r2SCAN gives monoclinic Cr3Ge2Te4 (Cm, no. 8) a maximum local magnetic moment of 3.33 μ_B, a volume magnetization μ0M of 0.00 T and an absolute value of the spin polarization at EF of 0.00 %. r2SCAN predicts that tetragonal BaCu3O5Sb (P4/nmm, no. 129) has a formation enthalpy of -1.16 eV atom⁻¹. r2SCAN+rVV10 predicts that LiZn2GaSe4 (I-42m) has a K0 of 54 GPa. PBEsol gives cubic FeGa (Pm-3m, no. 221) (remark: the magnetic order is undecided) a net magnetic moment μ of 0.33 μB per atom. r2SCAN predicts that the (010) surface of orthorhombic yttrium orthovanadate (Cmc21, no. 36) has an E_surf of 0.71 J/m². HSE06 gives monoclinic copper molybdate (C2/m, no. 12) a calculated Eg of 2.85 eV. r2SCAN+rVV10 predicts that monoclinic titanium triselenide (P21/m, no. 11) has a volume of 21.8 Å3/atom. r2SCAN gives trigonal RuScSn2 (P-3m1, no. 164) (remark: the magnetic order is undecided) a maximum local magnetic moment of 0.32 μ_B, a volume magnetization μ0M of 0.03 T, an absolute value of the spin polarization at EF of 11 % and an energetic preference for ferromagnetism over the lowest-lying alternative ordering of 0.0 meV per magnetic atom. r2SCAN gives rhombohedral Nb2O5Zr (R-3, no. 148) a mass per unit volume of 5.44 g cm⁻³, an E_hull (compound itself excluded from the hull) of 43 meV per atom and a cohesive energy Ec of 7.07 eV atom⁻¹. r2SCAN+rVV10 gives trigonal AgBi9Li26 (P31m, no. 157) a volume of 18.6 Å3/atom. r2SCAN predicts that rhombohedral tungsten diboride (R-3m, no. 166) has a modulus of rigidity of 256 GPa and a Young's modulus of 607 GPa. r2SCAN+rVV10 gives CoRhBi (I-4m2) a mass per unit volume of 10.71 g cm⁻³, an E_hull (compound itself excluded from the hull) of 393 meV per atom, a cohesive energy Ec of 4.19 eV atom⁻¹ and a density of states at the Fermi level of 0.75 per eV per atom. r2SCAN predicts that the (061) surface of orthorhombic Ni4P2Sc (Cmmm, no. 65) (NM calculation) has an E_surf of 1.57 J/m². r2SCAN+rVV10 predicts that trigonal Cu3Te4Zn (P3m1, no. 156) has a formation enthalpy of -0.15 eV atom⁻¹. r2SCAN gives orthorhombic AlCa2W (Imma, no. 74) a mass per unit volume of 4.13 g cm⁻³, an E_hull (compound itself excluded from the hull) of 90 meV per atom, a cohesive energy Ec of 4.00 eV atom⁻¹ and a density of states at the Fermi level of 0.49 per eV per atom. r2SCAN+rVV10 gives monoclinic Nb2TaTe5 (C2/m, no. 12) a formation enthalpy of -0.50 eV atom⁻¹.